First-principles data

barylite-1O (BaBe$_{2}$Si$_{2}$O$_{7}$); diffusion Monte Carlo on cohesion (with LDA's fixed nodes); atomisation energy per atom calculated with diffusion QMC 6.33 eV per atom
matlockite-type BaHBr; diffusion Monte Carlo on cohesion (with LDA's fixed nodes); atomisation energy per atom calculated with diffusion QMC 3.63 eV per atom
monoclinic SiSeS (space group P2$_{1}$/c); diffusion Monte Carlo on cohesion (with LDA's fixed nodes); atomisation energy per atom calculated with diffusion QMC 4.037 eV per atom
orthorhombic K$_{2}$CaI$_{4}$ (space group Pbam); diffusion Monte Carlo on cohesion (with LDA's fixed nodes); atomisation energy per atom calculated with diffusion QMC 3.129 eV per atom
tetragonal K$_{5}$Sc$_{3}$F$_{14}$ (space group P4/mnc); diffusion Monte Carlo on cohesion (with LDA's fixed nodes); atomisation energy per atom calculated with diffusion QMC 4.99 eV per atom
beta-Zr$_{2}$N$_{2}$S; diffusion Monte Carlo on cohesion (with LDA's fixed nodes); atomisation energy per atom calculated with diffusion QMC 6.93 eV per atom
orthorhombic CaB$_{2}$C$_{6}$ (space group Fmm2); diffusion Monte Carlo on cohesion (with LDA's fixed nodes); atomisation energy per atom calculated with diffusion QMC 6.843 eV per atom
SbSiSe3 (space group R-3); diffusion Monte Carlo on cohesion (with LDA's fixed nodes); atomisation energy per atom calculated with diffusion QMC 3.30 eV per atom
cubic Cs$_{3}$SbS$_{3}$ (space group P2$_{1}$3); diffusion Monte Carlo on cohesion (with LDA's fixed nodes); atomisation energy per atom calculated with diffusion QMC 3.16 eV per atom
ZrSi2O6 (space group C2/c); diffusion Monte Carlo on cohesion (with LDA's fixed nodes); atomisation energy per atom calculated with diffusion QMC 6.864 eV per atom
beta-B$_{2}$O$_{3}$; diffusion Monte Carlo on cohesion (with LDA's fixed nodes); atomisation energy per atom calculated with diffusion QMC 6.70 eV per atom [experiment: B2O3 (phase not stated): cohesive energy 3145.7 kJ/mol (298 K, standard enthalpy of atomisation)]
orthorhombic NaMgF$_{3}$ (space group Cmcm); diffusion Monte Carlo on cohesion (with LDA's fixed nodes); atomisation energy per atom calculated with diffusion QMC 4.54 eV per atom